Calculated properties

We ran r2SCAN on HSE06 geometries on Ta on Al's site in alpha-Al2O3 (R-3c) (charge +1, spin 1/2, about C1 symmetry, nucleus: Ta with 6 O at 1.91 to 2.09 Å, part of the defect and with the most spin) (remark: transition-metal guests' couplings missed their lab check; the orbital term is left out, and may be large; the isotropic part lacks core polarization; in a test radical the isotropic part was over 25% off the all-electron value) and found that its axial ¹⁸¹Ta hyperfine coupling b (A∥ = a + 2b) is -76.1 MHz.

When the La_Hf-Ta_Hf complex in polar orthorhombic hafnium(IV) oxide (#29) (charge -3, spin 1/2, about C1 symmetry, nucleus: Ta with 6 O at 2.00 to 2.39 Å and 1 Hf at 2.93 Å, part of the defect and with the most spin) is calculated with PBEsol on HSE06 geometries (remark: transition-metal guests' couplings missed their lab check; the electron may be partly the host's own; the orbital term is left out, and may be large; the isotropic part lacks core polarization), the axial ¹⁸¹Ta hyperfine coupling b (A∥ = a + 2b) is 42.8 MHz.